A defect pair of a C antisite on the Si site and a substitutional Ti impurity at the Si site in 4H-SiC (polytype: 4H, charge: -1, electron spin: 1/2, sites: quasi-cubic Si + quasi-cubic Si, symmetry: ~C1) was studied in PBEsol on HSE06 geometries, where its integrated spin density summed over all C sites equals 0.21 electrons, its integrated spin density summed over all Si sites equals 0.29 electrons and its integrated spin density summed over all Ti sites equals 0.50 electrons.